DFT results

Si(111), with one CH3 on each top Si atom, etch step (*Si)3Si(CH3) + HF(g) → (*Si)2SiF(CH3) + *SiH (HF breaking the Si-Si back bond), 1.15 nm² cell; transition-state theory on RPBE//r²SCAN+rVV10 (remark: r2SCAN+rVV10 missed its lab check on barriers; a lower path may exist); decadic logarithm of the barrier-crossing frequency per vacant site in s⁻¹ from the gas at 1 Torr and 25 °C -42.8; decadic logarithm of the barrier-crossing frequency per vacant site in s⁻¹ from the gas at 1 Torr and 250 °C -23.2; decadic logarithm of the barrier-crossing frequency per vacant site in s⁻¹ from the gas at 1 Torr and 600 °C -12.7
single-silanol-terminated (101) surface of α-cristobalite SiO2 with a hydroxyl density of 4.9 nm⁻², etch step (*O)Si(OH)3 + H2O(g) → *OH + Si(OH)4(g) (H2O breaking the last Si-O back bond, with a neighbouring group of the surface as the proton's relay; once the site has reacted with 2 H2O), 1.63 nm² cell; transition-state theory on HSE06-D3(BJ)//r²SCAN+rVV10 with a CCSD(T) cluster correction (remark: r2SCAN+rVV10 missed its lab check on barriers); decadic logarithm of the barrier-crossing frequency per vacant site in s⁻¹ from the gas at 1 Torr and 25 °C -18.3; decadic logarithm of the barrier-crossing frequency per vacant site in s⁻¹ from the gas at 1 Torr and 250 °C -10.2; decadic logarithm of the barrier-crossing frequency per vacant site in s⁻¹ from the gas at 1 Torr and 600 °C -5.7; log10 of the rate constant in s⁻¹ for passage from the adsorbed state through the TS at 25 °C -17.1; log10 of the rate constant in s⁻¹ for passage from the adsorbed state through the TS at 250 °C -4.7; log10 of the rate constant in s⁻¹ for passage from the adsorbed state through the TS at 600 °C 1.9